DFT results

An H atom (of a hydroxyl; nearest O at 0.997 and 1.60 Å; its O has Zn at 1.88 Å (which has 4 O), In at 2.20 Å (6 O)) at an O vacancy holding two H (charge +2; as one H on metal and a hydroxyl; the missing O was bonded to 1 In, 1 Ga and 2 Zn; nearest metals Ga at 1.9 Å, Zn at 2.1 Å, Zn at 2.5 Å, In at 2.6 Å and Ga at 3.5 Å) in InGaZnO₄ quenched into the amorphous state at 3 K ps⁻¹ was studied in DFT (r2SCAN) (remark: such values missed their lab check, which had only other elements; a learned potential made the glass; includes a lasting rearrangement of the glass), where its quadrupole coupling C_Q of ²H equals 0.196 MHz and its field-gradient asymmetry η equals 0.04.